NiAu5Zn4 [P4/mmm, tetragonal] / r2SCAN / colour CIELAB (L*): 88 / colour CIELAB (a*): 0.00 / colour CIELAB (b*): 13 / colour CIELAB (C*): 13
Sc2Ni3Pt3 [Pmmm, orthorhombic] / r2SCAN+SOC / magnetic anisotropy constant: 0.46 MJ/m³ / magnetic anisotropy energy: 0.11 meV per magnetic atom / spin magnetisation: 0.13 T
TaNbWMo [F-43m] / r2SCAN / bulk modulus: 241 GPa
BaCa3Rh [P63/mmc, hexagonal] / r2SCAN / volume: 38 Å³ per atom
Ni12Sn3Si [P4/mmm] / r2SCAN / mean Bader basin volume (Ni): 11.4 Å³ / mean Bader basin volume (Sn): 14.6 Å³ / mean Bader basin volume (Si): 11.0 Å³
La2RhPd3Ga4 [P-4m2, tetragonal] / r2SCAN / electrons per atom (filled shells, Pd 4d): 9.2 / band centre from the Fermi level (filled shells, Pd 4d): -3.60 eV / electrons per atom (filled shells, Ga 4s): 1.2 / band centre from the Fermi level (filled shells, Ga 4s): -6.63 eV / electrons per atom (filled shells, Ga 4p): 2.0 / band centre from the Fermi level (filled shells, Ga 4p): -2.77 eV
Ti2Cu2Al [P42/mnm, tetragonal] / r2SCAN / theoretical band gap: 0.0 eV
C6H2CaO4S [Pbcm, orthorhombic] / r2SCAN+rVV10 / electrons per atom (filled shells, H 1s): 0.7 / band centre from the valence band top (filled shells, H 1s): -5.80 eV / electrons per atom (filled shells, C 2p): 2.4 / band centre from the valence band top (filled shells, C 2p): -4.80 eV / electrons per atom (filled shells, O 2p): 4.8 / band centre from the valence band top (filled shells, O 2p): -3.18 eV
Co25Al4 [I-43m, cubic] / r2SCAN / states at the Fermi level per eV per atom of its element (Co 3d): 0.94 / states at the Fermi level per eV per atom of its element (Al 3p): 0.31
BaAu2SnSi [P4/nmm] / r2SCAN / states at the Fermi level per eV per atom of its element (Ba 5d): 0.39 / states at the Fermi level per eV per atom of its element (Au 5d): 0.11 / states at the Fermi level per eV per atom of its element (Sn 5s): 0.084 / states at the Fermi level per eV per atom of its element (Sn 5p): 0.41 / states at the Fermi level per eV per atom of its element (Si 3p): 0.54
CoPuBr6 [C2/m] / r2SCAN+U+rVV10 / electron mass (at 4° from c): 12 m_e
BaAg2Bi2 [P4/nmm] / r2SCAN+rVV10 / permittivity at 633 nm (ε1): 7.2 / permittivity at 633 nm (ε2): 15
Rb4Te2S5 [Cm, monoclinic] / r2SCAN+rVV10 / nearest neighbours (Te–S): 2.31 Å / nearest neighbours (Rb–S): 3.23 Å
SrLaZnRuO6 [Pc, monoclinic] / r2SCAN / quadrupole coupling size (La): 49.5 MHz / highest NQR line (La): 10.3 MHz / field gradient Vzz (Zn): -0.37 ×10²¹ V/m² / field gradient's asymmetry (Zn): 0.81 / quadrupole coupling size (Zn): 1.08 MHz / highest NQR line (Zn): 0.295 MHz
La2CoNi3Si4 [P-4m2] / r2SCAN / electrons per atom (filled shells, Ni 3d): 8.9 / band centre from the Fermi level (filled shells, Ni 3d): -2.25 eV / electrons per atom (filled shells, Si 3p): 3.0 / band centre from the Fermi level (filled shells, Si 3p): -3.23 eV
V3Mo2Rh [P4/mmm, tetragonal] / r2SCAN / interband ε2 (0.5 eV): 98 / interband ε2 (0.75 eV): 98 / interband ε2 (1 eV): 96 / interband ε2 (1.25 eV): 64 / interband ε2 (1.5 eV): 51 / interband ε2 (2 eV): 31